orthorhombic Cr<sub>2</sub>RhO<sub>6</sub> (391) [Cmmm]
functional: r2SCAN
surface energy: 1.32 J m⁻²

CuNiTeSe3O10 [P1]
functional: r2SCAN+U+rVV10
net magnetization: 0.00 μB per atom